Computed values

Within HSE06, orthorhombic Ba2TaNO3 [Cmcm, No. 63] is found to have a calculated band gap of 2.0 eV. Within r2SCAN+rVV10, monoclinic In2SnCl2Br2 [C2/m, No. 12] is found to have an electron effective mass of 0.51 electron masses. Within MACE-MPA-0 (machine-learned potential), tetragonal Ti2Pt2Ni2InAl [P-4m2, No. 115] (at 9 GPa) is found to have a volume of 14 Å³ per atom. Within r²SCAN, Zn6S2TeSe3 [P1] (+1.5% uniaxial strain along [001]) is found to have an energy relative to the unstrained cell of 1.314 meV/atom and a uniaxial stress, positive in tension of 1.257 GPa. Within rVV10, monoclinic Pb2TeCl2 [C2/m, No. 12] is found to have a highest zone-centre vibration of the computed cell of 171.3 cm⁻¹. Within r²SCAN, Pd3Ge [Pm-3m] is found to have a volume of 15 Å³ per atom. rhombohedral Ga4C3 [R-3m, No. 166] (+0.8% biaxial strain in the (0001) plane) was studied in HSE06, where its calculated band gap equals 1.1 eV. Within r²SCAN, MgHfAg4 [Cmmm] (at 6 GPa) is found to have a longest distance from Hf to its first shell of neighbours of 2.936 Å and a change in volume of -4.837 %. Within HSE12, tetragonal V2NbSi2 [P4/mbm, No. 127] is found to have a calculated band gap of 0.0 eV. orthorhombic Mo3AlGa2Sb3 [Fmm2, No. 42] (-2.4% biaxial strain in the (100) plane, other dimensions held) was studied in HISS, where its calculated band gap equals 0.0 eV. Within MS1, monoclinic Tl2SnMg2Te4 [C2/m, No. 12] is found to have a volume of 34 Å³ per atom. monoclinic Au2Ge2BiSb [Pm, No. 6] was studied in HSE06 (remark: doubtful: it relaxed to a cell whose proportions differ from the given one's by over 8%), where its volume equals 23 Å³ per atom. Hg3S2Se [C2/c] was studied in PET-OMat-S (machine-learned potential), where its volume equals 30 Å³ per atom. tetragonal MnFe2ZnN [P4/mmm, No. 123] (+2% biaxial strain in the (110) plane, other dimensions held) was studied in PBEsol (remark: without LO-TO splitting), where its highest zone-center phonon equals 546 cm⁻¹. trigonal Ba2MgS3 [P-3m1, No. 164] was studied in r²SCAN, where its electron effective mass equals 0.46 electron masses. rhombohedral B2PSb [R3m, No. 160] (+3% biaxial strain in the (0001) plane) was studied in PBEsol (remark: without LO-TO splitting), where its highest zone-center phonon equals 745 cm⁻¹. Within PBEsol, α-lead dioxide (+1% uniaxial strain along [100]) is found to have a calculated band gap of 0.0 eV. When unstrained PbO2 (β, P42/mnm) is measured, the optical gap is 1.7 eV. Nb6PdRh [Pm-3] was studied in HSE06 (remark: doubtful: it includes the strain energy of another functional's geometry), where its energy of mixing from Nb3Rh and Nb3Pd in the Pm-3n structure equals 5.600 meV/atom. monoclinic ordered Ga0.25In0.75As [P2/m, No. 10] (at 1.5 GPa) was studied in PBEsol, where its lowest optical phonon at the zone centre (negative if imaginary) equals 26.69 cm⁻¹. Within PBEsol, hexagonal NiNbP2 [P63/mmc, No. 194] (on the lattice of NiMoP2) is found to have a phonon-limited resistivity at 300 K of 13 μΩ cm. Within PET-MAD-S 1.6 (machine-learned potential), B11 TiAg [P4/nmm] (remark: without LO-TO splitting) is found to have a highest zone-center phonon of 306 cm⁻¹. Within PBEsol+D4, tetragonal In2Al2PAs3 [P-4m2, No. 115] (+2% biaxial strain in the (110) plane, other dimensions held) is found to have a calculated smallest direct gap of 0.656 eV. Within LDA, Mn3Pb [Pm-3m] (remark: not the ground state) is found to have a magnetic moment of 2.5 μB per atom. Within HSE06, orthorhombic BaO2 (barium peroxide) [Cmcm, No. 63] (-3.6% uniaxial strain along [010], other dimensions held) is found to have a calculated band gap of 4.3 eV.